Calculations on Ge<sub>5</sub>Si [I-4m2, No. 119] ((001)-plane biaxial strain: +1.6%, cell clamped out of plane) with B3PW91 (remark: doubtful: the k-mesh, or the interpolation on it, may be too coarse) yield a computed bandgap of 1.05 eV.

Calculations on RuCuAl6 [Cmmm] with PBEsol yield a computed bandgap of 0.00 eV.

Calculations on MgPt<sub>2</sub>Si [I4/mmm, No. 139] (in the MgPt<sub>2</sub>Ga lattice) with HSE06 yield a computed bandgap of 0.00 eV.

With r²SCAN, we obtain for SrIn<sub>2</sub>P<sub>2</sub> [R-3m, No. 166] a computed bandgap of 0.64 eV.

Calculations on O1-NiO2 [P-3m1] (+1.5% uniaxial strain along [1-100], other dimensions held) with DSH yield a computed bandgap of 2.42 eV.

Calculations on MgCdHgZnSe4 [Pm] with PBEsol yield a computed bandgap of 0.61 eV.

With HSE06, we obtain for ZnAl<sub>2</sub>SnN<sub>4</sub> [I-4, No. 82] a computed bandgap of 3.04 eV.

Calculations on La<sub>4</sub>NiPt<sub>3</sub>Zn<sub>2</sub> [Cm, No. 8] with PBEsol yield a computed bandgap of 0.00 eV.

Calculations on Nb<sub>3</sub>B<sub>4</sub> [Immm, No. 71] ([010], [001] shear strain component = +4.5%) with LDA yield a computed bandgap of 0.00 eV. In experiments on unstrained Nb3B4 (Immm), the band gap is 0 eV (metallic, no gap).

With SG4, we obtain for Cd<sub>2</sub>Ge<sub>2</sub>AsP<sub>3</sub> [C2, No. 5] (uniaxial ε_[100] = +2%, ε<sub>⊥</sub> = 0) a computed bandgap of 0.49 eV.

Calculations on Sr<sub>2</sub>TeBr<sub>2</sub> [R-3m, No. 166] (+2.25% [0001] uniaxial strain) with HSE06+D3 yield a computed bandgap of 3.69 eV.

With PBEsol+DMFT, we obtain for Ti<sub>3</sub>In [Pm-3n, No. 223] a computed bandgap of 0.00 eV.

Calculations on NbSe2H [R3m] with DD-r²SCANH yield a computed bandgap of 2.10 eV.

With PBEsol+D3(BJ), we obtain for Cd<sub>5</sub>STe<sub>4</sub> [I-4, No. 82] ([001], [110] shear strain component = +3.38%) a computed bandgap of 0.50 eV.

With DD-RSH-CAM, we obtain for SrO4Br2 [Ccce] a computed bandgap of 5.52 eV.

With PBEsol+D3(BJ), we obtain for Be<sub>5</sub>STe<sub>4</sub> [Imm2, No. 44] a computed bandgap of 2.66 eV.